When Pt5GaP (space group P4/mmm) is calculated with r2SCAN, the enthalpy of formation is -0.50 eV/atom.